Na₂YPuO₄ in No. 10 by r2SCAN shifted to the HSE06 gap => refractive index at long wavelengths 1.92, electronic permittivity 3.70, refractive index at 589 nm 1.99, birefringence at long wavelengths 0.213, birefringence at 589 nm 0.283, onset of direct absorption at 1 per μm 2.71 eV
Zr3Pd2PtIn3 in P-62m by DFT (r2SCAN) => states at Fermi level with spin-orbit coupling 0.33 per eV per atom
Y₄C₂Te in No. 63 by DFT (r2SCAN) => nearest neighbours (Y–C) 2.47 Å, nearest neighbours (Y–Te) 3.04 Å
HfSiSe in P4/nmm by DFT (r2SCAN) => shear modulus 44.4 GPa, Young's modulus 103 GPa, Poisson ratio 0.16, density 8.20 g/cm³, hydrostatic bulk modulus 17.9 GPa, universal anisotropy index 12 [experiment: density 8.65 g/cm³ (tetragonal, X-ray density)]